Calculated properties

We ran DFT (r2SCAN) on Fe interstitial migration in ferroelectric orthorhombic HfO2 (path: the lowest for long-range travel along one line, charge +3) (remark: a change of spin could lower the barrier; a rival form or path lies close; the supercell may bias an open shell's anisotropy; not checked against measurements) and found that its migration barrier at a hydrostatic volume change of -1.5% is 3.059 eV, its migration barrier at a hydrostatic volume change of +1.5% is 3.173 eV, its migration barrier at -2% biaxial strain in the (001) plane is 2.948 eV, its migration barrier at +2% biaxial strain in the (001) plane is 3.298 eV, its migration barrier at -1% strain under uniaxial stress along [100] is 3.051 eV and its migration barrier at +1% strain under uniaxial stress along [100] is 3.190 eV.
We ran DFT (r2SCAN) on S interstitial migration in monoclinic Ga2O3 (path: the lowest for long-range travel along one line, charge +2) (remark: a rival form or path lies close; not checked against measurements) and found that its migration barrier at a hydrostatic volume change of -1.5% is 0.809 eV, its migration barrier at a hydrostatic volume change of +1.5% is 0.948 eV, its migration barrier at -2% biaxial strain in the (001) plane is 0.562 eV, its migration barrier at +2% biaxial strain in the (001) plane is 1.200 eV, its migration barrier at -1% strain under uniaxial stress along [100] is 0.818 eV and its migration barrier at +1% strain under uniaxial stress along [100] is 0.943 eV.
When Ru interstitial migration in 3C-SiC [F-43m] (path: the lowest for long-range travel, charge +2) is calculated with DFT (r2SCAN) (remark: a rival form or path lies close; not checked against measurements), the migration barrier at a hydrostatic volume change of -1.5% is 3.208 eV, the migration barrier at a hydrostatic volume change of +1.5% is 3.086 eV, the migration barrier at -2% biaxial strain in the (001) plane in the most favourable orientation is 3.138 eV, the migration barrier at +2% biaxial strain in the (001) plane in the most favourable orientation is 2.902 eV, the migration barrier at -1% strain under uniaxial stress along [110] in the most favourable orientation is 3.112 eV and the migration barrier at +1% strain under uniaxial stress along [110] in the most favourable orientation is 3.072 eV.